First-principles data

ZrO2, H_i diffusion, tetragonal, +1 charge state by RPA+ on HSE06's orbitals (remark: this method missed its lab check) → migration energy barrier for 3D percolation 0.36 eV
Al5Y3O12 (Ia-3d), Mo_i diffusion, garnet, +2 charge state, unpaired electrons: 2 by HSE06 → migration energy (Em) for three-dimensional transport 1.10 eV
MoS2 (P63/mmc), migration of the N_S–V_S pair, bulk 2H, -1 charge state, unpaired electrons: 2 by r2SCAN → ΔEm for migration in the (0 0 1) plane 2.65 eV, max. ETS over solute jumps 2.65 eV
Sc2O3, Cl_i diffusion, bixbyite, +1 charge state by RPA+ on HSE06's orbitals (remark: In earlier runs, with structures that HSE06 relaxed itself, its barrier was 2.03 eV, so r2SCAN's may not suit this or the later methods; this method missed its lab check) → migration energy barrier for 3D percolation 1.94 eV
Al2O3 (R-3c), Ge_i diffusion, corundum, +4 charge state by HSE06 → migration energy (Em) for three-dimensional transport 3.41 eV
NiSi (Pnma), Sn migration by the vacancy mechanism, orthorhombic, on Ni's site, paired with a vacancy of Ni by r2SCAN → migration energy barrier along the [0 1 0] direction 2.48 eV, max. ETS over solute jumps 2.24 eV, upper-bound migration energy Em parallel to the (0 0 1) plane 2.82 eV, upper bound for the barrier height of long-range 3-D migration 2.91 eV
GaN, migration of the O_N–V_N pair, +2 charge state by r2SCAN (remark: The guest and the vacancy have formal charges of one sign, so they may repel, and be kept together only by the definition; this method missed its lab check) → ΔEm for migration in the (0 0 1) plane 4.00 eV
BeO (P63mc), S migration by the interstitial mechanism, wurtzite, charge -2 by r2SCAN → migration energy (Em) for three-dimensional transport 3.67 eV